Simulation summary

1. ordered PdTe0.25Se1.75 (space group P3m1): PET-OMAD-S (machine-learned potential) enthalpy of formation -0.33 eV atom⁻¹